At the DFT-PBEsol level, Sn6Cu3Ni2Co (space group P3m1) shows an E_form of -0.15 eV atom⁻¹.
At the WC level, LaYAg3Zn (space group Cm) shows a DOS near EF (about ±0.2 eV) of 0.712 states/eV per atom.
According to DFT (r2SCAN), AgInTeSe (space group P2/m) has an average In-site bond length (8 nearest neighbors) of 3.069 Å.
At the DFT (LDA) level, GeF4 (space group C2/c) (remark: doubtful) shows an orientationally averaged effective hole mass (harmonic average) of 4.218 m₀.